- ZnGeSi2N4 [I-4, #82], -3% [001] uniaxial strain: optB88-vdW (remark: doubtful) DOS within ~0.2 eV of EF 0.050 states/eV per atom
- ZnPdAl2 [Fm-3m]: revPBE DOS within ~0.2 eV of EF 0.491 states/eV per atom, average electron speed at the Fermi level 7.662 10⁵ m/s